Calculated properties

Crystal, Symmetry, Case, Functional, Remark, Result
vacant Si site near the interface of Al2O3 on 4H-SiC(0001), -, "5.9 Å into 4H-SiC from interface 1 (Si face, (0001), 4H-SiC/Al2O3), site bonded to 4 C", HISS, one site in one model; the same calculation in HSE06 missed its lab check, position of the -1/-2 charge transition level relative to the valence-band maximum of 4H-SiC 2.82 eV; position of the -2/-3 charge transition level relative to the valence-band maximum of 4H-SiC 3.12 eV; position of the -3/-4 charge transition level relative to the valence-band maximum of 4H-SiC 3.63 eV
"bare cubic TaN(100), distorted", -, "surface Ta atom (bonded to 5 N, and to Cl and Mo of the adsorbate; 0.4 Å below the adsorbate-free surface's top heavy atom) beside intact adsorbed MoOCl4, coverage 0.65 per nm²", PBEsol ΔSCF on r2SCAN+rVV10 geometries, "its lab check passed, but had no case like this; the thin slab distorts; the surface is metastable, as it has a lower form; partly dissociated, with a bond stretched by over 18%; the slab is probably too thin, so it may be 0.4 eV off; at best metastable, as a reacted form is lower", ΔBE(Ta 4f7/2) vs. the substrate peak 0.06 eV
product complex of the gas-phase reaction Al(CH3CH(CH3)O)(CH3)2 + Si(NH2)(OSiH3)3 → Al(CH3CH(CH3)O)(CH3)(NH2) + Si(CH3)(OSiH3)3, -, singlet; second reactant: a molecular model of an amino group on oxide; surface modeled: silicon oxynitride, PW6B95-D3(BJ)//ωB97X-D3(BJ), not checked against measurements, relative enthalpy ΔH at 298 K (isolated reactants taken as zero) -132.7 kJ mol⁻¹
"6-layer MoS2 (stacking AbA, CaC, AbA, BcB, CaC, AbA)", -, "anion positions in capital letters, lowest atomic plane first", rev-vdW-DF2 with spin-orbit coupling, not checked against measurements, "electrostatic potential offset of layer 2 relative to layer 1 (averaged over each layer's atoms, layers labelled from the bottom) 70.3 mV; electrostatic potential offset of layer 3 relative to layer 2 (averaged over each layer's atoms, layers labelled from the bottom) -61.9 mV; electrostatic potential offset of layer 4 relative to layer 3 (averaged over each layer's atoms, layers labelled from the bottom) -63.3 mV; electrostatic potential offset of layer 5 relative to layer 4 (averaged over each layer's atoms, layers labelled from the bottom) -63.4 mV; electrostatic potential offset of layer 6 relative to layer 5 (averaged over each layer's atoms, layers labelled from the bottom) -71.5 mV"
ZnS, F-43m, "interstitial Ag at the perfect screw dislocation, Burgers vector 1/2⟨110⟩, line along ⟨110⟩, core structure: shuffle set, in the middle of a six-membered ring, one defect per 15.2 Å of line", HSE06 on r2SCAN geometries, "the same calculation in r2SCAN missed its lab check in Si; the core shifts or is rebuilt, so it depends on the defects' spacing", "segregation energy to the dislocation for charge state +1, sign chosen so that positive means attraction 1.14 eV; segregation energy to the dislocation for charge state -1, sign chosen so that positive means attraction 2.32 eV"
vacant oxygen site near the boundary between (11-20)-oriented ZnO and its amorphous Al2O3 overlayer, -, "3.8 Å into the ZnO from interface 1, at a site bonded to 4 Zn, Fermi level at the VBM of ZnO, against O2 molecules", DFT-HSE06, one site in one model; not checked against measurements, formation energy of the defect with charge q = +2 0.54 eV; formation energy of the defect with charge q = +1 2.59 eV; formation energy of the defect with charge q = 0 3.98 eV
Pca2₁ HfO2 with 3.12% Y on cation sites and 1.56% F on anion sites, -, "zero external stress, random alloy modelled by one Hf31YO63F SQS", DFT-PBEsol, not checked against measurements, "isotropic aggregate bulk modulus, (KV + KR)/2 218 GPa; shear modulus G (VRH) 111 GPa"
amorphous Ga-Zn oxide (Ga:Zn = 5:1), -, "O atom (neighbours Ga at 1.84 Å (which has 4 O), Ga at 1.88 Å (5 O), Ga at 1.94 Å (4 O)), defect-free, quenched sample 1, 1 eV broadening, energy scale calibrated to ZnO's measured peak", LAK with a full core hole on r2SCAN geometries, not checked against measurements; a learned potential made the glass, "O K-edge absorption cross section at the 1st of 3 peaks 1.30 Mb; O K-edge XANES peak height (absolute cross section, 2nd of 3 peaks) 0.93 Mb; peak absorption cross section σ_peak at the oxygen K edge (3rd peak out of 3) 0.90 Mb"
baddeleyite (O2Zr), -, "O-site vacancy adjacent to a Ga atom occupying a Zr lattice site, charge -2, spin 1/2, on the O site with 3 Zr at a mean 2.09 Å, about C1 symmetry, nucleus: O with 4 Zr at 2.15 to 2.27 Å, 3.98 Å from the atom with the most spin", r2SCAN on HSE06 geometries, -, e²qQ/h for ¹⁷O -0.56 MHz; Voronoi atomic spin population ρ 0.032 electrons
amorphous Si3N4 surface terminated with 4.3 NH2 and 4.3 NH groups per nm², -, "band of the Si-N stretch of NH2 bonded to Si (the lower in wavenumber of 2 such; one mode per cell) at the reacting site after the step N-H* + HfCl4 → N-HfCl3* + HCl, 1.2 nm² surface cell", rev-vdW-DF2, "such values missed their lab check in r2SCAN+rVV10; one small patch, and a learned potential made the glass; the product may have lower forms", harmonic frequency 778 cm-1
bare Cu(111), -, "I atom (bonded to 3 Cu of the surface; one of 3 alike) of reacted InI3 (split into In (on Cu) and 3 × I (on Cu)), coverage 1.14 per nm²", r2SCAN ΔSCF on r2SCAN+rVV10 geometries, not checked against measurements; other products may be lower, "BE(I 3d5/2) + Φ(adsorbate-free surface) − BE(I 3d5/2, I bonded to In in InI3 gas) -2.07 eV; I 3d5/2 BE shift, initial-state part (adsorbate-free surface WF added, reference: I bonded to In in gas-phase InI3) 0.46 eV; I 3d5/2 BE shift due to final-state effects, referenced to I bound to In in InI3 vapor (WF of the adsorbate-free surface added to the BE) -2.53 eV"
4H-CSi, P63mc, "Ti atom occupying a Si lattice site adjacent to a Cl atom occupying a C lattice site, lowest-energy structure taken separately for each charge", DD-r2SCAN, the spin is unsure; not checked against measurements, "V_rel (q = +1, EF = VBM) 16.7 Å^3; relaxation volume (charge state +1, electron reservoir at the CBM) 17.2 Å^3; dE_f/dε_∥ ((001) biaxial strain, tension positive, charge state +1, EF = E_VBM) -612 meV/%; rate of change of the formation energy with uniaxial-stress tensile strain along [100], q = +1, Fermi energy at the valence band edge, lowest value over orientations -255 meV/%; strain coefficient of the formation energy (tension positive) for uniaxial loading along [100] with free lateral relaxation, most positive over orientations, charge +1, Fermi level at EV -222 meV/%"
clean (100) surface of MgO, -, "surface Mg atom (bonded to 5 O, and to O of the adsorbate; 0.1 Å above the adsorbate-free surface's top heavy atom) beside intact adsorbed iPrOH, at a coverage of 0.71/nm²", HSE06 ΔSCF on r2SCAN+rVV10 geometries, "its calibration, in a metal, may not carry over", "EB(Mg 2p3/2) (adsorbate-free surface E_vac = 0, calibrated to one experimental line) 53.73 eV"
amorphous In-Ga-Zn oxide (In:Ga:Zn = 10:1:1), -, "O atom (bonded to 4 In; 2.50 Å from the defect) at an O vacancy (charge +2; the missing O was bonded to 4 In; nearest metals In at 2.1 Å, In at 2.2 Å, In at 2.5 Å, In at 2.7 Å and In at 3.0 Å)", LAK on r2SCAN geometries, such values missed their lab check; a learned potential made the glass; includes a lasting rearrangement of the glass, ¹⁷O quadrupole coupling C_Q (eQV_zz/h) -0.86 MHz
isolated Co adatom on Al(111) whose top layer contains Cu at a fraction of 1/4, -, -, transition-state theory on r2SCAN+rVV10, "not checked against measurements; a lower site may have been missed; the adatom is metastable, as it's lower once it enters or rearranges the surface; functionals disagree on its spin; the added element's arrangement is assumed; the prefactor is assumed, and may be tenfold off; only a scale, as the barrier is under 3 kT", "site-exchange rate per path with a top-layer atom, 100 °C 6.3e+11 s⁻¹; site-exchange rate per path with a top-layer atom, 250 °C 1.8e+12 s⁻¹; site-exchange rate per path with a top-layer atom, 400 °C 3.5e+12 s⁻¹"
*Rh(CH2CHCH2)3 → *Rh(CH2CHCH2)2(CH2CHCH) + *H on Rh(211) predosed with oxygen to 7.9 atoms nm⁻², -, supercell area of 1.78 nm², RPBE//rev-vdW-DF2, -, "Ea,app (from the gas-phase reactant) 1.31 eV"
InGaZnO4 (amorphous), -, "reaction In-O + NH3 → In-NH2 + H-O of one molecule with one In-O bond, at one 2.27 Å bond picked for a low product, with the attacked In bonded to 5 O, and the leaving O to 1 Ga, 2 Zn and 1 In at angles of 90°, 95° and 118° to the bond", r2SCAN+rVV10, not checked against measurements; a learned potential made the glass; other bonds change too; the search is unsure in glasses with a metal; includes a lasting rearrangement of the glass, ΔE(free molecule + empty glass → pre-reaction complex) -0.27 eV
amorphous In-Ga-Zn-O (In:Ga:Zn = 1:4:1), -, "O atom (bonded to 1 In and 2 Ga; 3.48 Å from the defect) at interstitial H (charge +1; as a hydroxyl; nearest metals Ga at 2.4 Å, In at 2.7 Å, Ga at 3.0 Å, Zn at 3.1 Å and Ga at 3.4 Å)", HSE06 on r2SCAN geometries, such values missed their lab check; a learned potential made the glass, ¹⁷O quadrupole coupling C_Q (eQV_zz/h) 7.14 MHz
amorphous Al2O3 with a surface OH density of 7.2 nm⁻², -, "Ru atom (in a molecule with no bond to the surface; bonded to 10 C) of intact adsorbed RuCp2, at a coverage of 0.90/nm²", HSE06 ΔSCF on r2SCAN+rVV10 geometries, "not checked against measurements; one small patch, and a learned potential made the glass; the surface is metastable, as it has a lower form; less sure for a transition metal in a compound", core-level Ru 3d5/2 binding-energy shift (relative to Ru bonded to 10 C in gaseous RuCp2) -0.52 eV
C on O's site with added H near the interface of amorphous Al2O3 on amorphous In3GaZn2O8, -, 0.3 Å into the amorphous Al2O3 from interface 1, HISS, one site in one model; the glass itself may hold the carrier; the passivant doesn't stay bonded at the defect; includes a wider rearrangement of the stack; an unsure charge correction; the same calculation in HSE06 missed its lab check, "Et − Ev (+7/+5), a-In3GaZn2O8 2.81 eV"
interstitial H in amorphous In-Ga-Zn-O with an In:Ga:Zn atomic ratio of 3:1:2, -, mean across samples, HSE06 + transition-state theory with r2SCAN prefactors, "a learned potential made the glass; the activation energy is too high, to judge by measurements", "trap-limited defect diffusivity at 100 °C as log10(D in cm²/s), EF at the CBM, trapping in charge state -1 -17.6"
monoclinic P21/c HfO2 co-doped with Sc (12.5%) and Mo (6.25%) on the cation sublattice, -, "zero external stress, random alloy modelled by one Hf26Sc4Mo2O64 SQS", r2SCAN+rVV10, -, cell angle beta 99.2 deg; V per cation 33.89 Å^3
amorphous In-Ga-Zn-O (In:Ga:Zn = 3:2:1), -, "O atom (bonded to 2 In and 1 Ga; to 3 In and 1 Ga without the defect; 3.84 Å from the defect) at an O vacancy (charge +2; the missing O was bonded to 2 In, 1 Ga and 1 Zn; nearest metals In at 2.3 Å, In at 2.3 Å, Ga at 2.3 Å, Zn at 2.4 Å and Ga at 3.6 Å)", LAK on r2SCAN geometries, such values missed their lab check; a learned potential made the glass; includes a lasting rearrangement of the glass, ¹⁷O quadrupole coupling C_Q (eQV_zz/h) 3.56 MHz
W, Im-3m, "randomly placed Cu atoms on W sites, 12.0 per 100 lattice sites, atoms at rest, averaged over directions", PBEsol + Kubo-Greenwood, "spin-orbit coupling, which is left out, would probably raise it", ρ_res 67.6 uOhm cm; ratio of residual resistivity ρ0 to defect content 5.6 μΩ cm per % of sites
amorphous ternary oxide containing indium and gallium in a mole ratio of 1 to 2, -, "In atom (with a share of the trapped electrons; neighbours O at 2.11, 2.12, 2.24 and 2.24 Å; nearest metal Ga at 2.64 Å; 1.62 Å from the defect) at an O vacancy (charge 0; the missing O was bonded to 2 In and 1 Ga; nearest metals In at 1.6 Å, Ga at 1.8 Å, In at 2.7 Å, Ga at 3.0 Å and Ga at 3.3 Å)", LAK on r2SCAN geometries, "such values missed their lab check, which had only other elements; a learned potential made the glass", indium-115 quadrupolar coupling C_Q -226 MHz; asymmetry parameter of the nuclear quadrupole interaction 0.57
"a-SiOₓ (x = 1.75, Si40O70 model)", -, "reaction Si-Si + HCl → Si-Cl + H-Si of one molecule with one Si-Si bond, IS with molecule adjacent, typical 2.38 Å Si–Si bond with attacked Si (3 O, 1 Si) and leaving Si (3 O, 1 Si, angles to the bond 107°, 108°, 118°)", r2SCAN+rVV10, the glass is a bond-switching model, distance of the leaving Si from the Si under attack 2.40 angstrom; distance between the attacked Si and the Cl of the molecule 3.76 angstrom; d(Cl_molecule–H_transferred) 1.29 angstrom; distance between the leaving Si and the transferred H 5.11 angstrom
polar orthorhombic ZrO2 (No. 29) with 3.12% of the anions replaced by C and 3.12% of the O sites vacant to balance charge, -, "Zr32C2O60 supercell, cell shape and volume relaxed to zero stress", r2SCAN+rVV10, -, "V per cation 34.06 Å^3; average anion off-centring along the polar direction, relative to the fluorite sites 0.240 angstrom"
gas-phase ion-pair formation e⁻ + SiPhF3 → SiF3⁻ + Ph⁺ + e⁻, -, -, CCSD(T)//ωB97X-D3(BJ), not checked against measurements, thermochemical threshold Eth(0 K) 10.59 eV
AlHf, Cmcm, Cl at a vacancy of Al near Al on Hf's site, LAK + defect scattering theory, not checked against measurements, isotropic average of the dilute-limit defect resistivity per at.% 51.1 μΩ cm per at.%
(0001)-oriented wurtzite Al0.67Sc0.33N between short-circuited titanium-terminated TiN(111) electrodes, -, "8 cation planes thick, ordered alloy with zigzag chains of the rarer cation, rock-salt TiN strained to fit the film, abrupt single-domain model, polarized from bottom to top, with one N vacancy in the layer of cation plane 3 from the bottom, one per 55 Å², neutral cell, planes counted from the interface that the polarization points away from", r2SCAN+rVV10, not checked against measurements; the electrode is strained by up to 5.6%, defect-induced band shift in cation layer 7 with respect to the Fermi level -0.16 eV; defect-induced band shift in cation layer 8 with respect to the Fermi level -0.08 eV
CH3CO* → CH3C* + O* on the Al-terminated NiAl(100) surface, -, -, r2SCAN+rVV10//rev-vdW-DF2, not checked against measurements, reaction energy at infinite separation of the adsorbed species -0.74 eV
Al2Au, Fm-3m, "self-supporting film (orientation (110), thickness 1.7 nm), 8-monolayer film, J ∥ [001], 300 K", PBEsol + non-self-consistent spin-orbit coupling on rescaled r2SCAN geometries, not checked against measurements, "Sharvin conductance per unit width 11.2 G₀/nm; ballistic conductance per unit cross-sectional area 0.511 ×10¹⁵ S/m²; area-normalized ballistic conductance relative to bulk 0.772; bulk-normalized conductivity (CRTA, same τ as bulk) 0.457"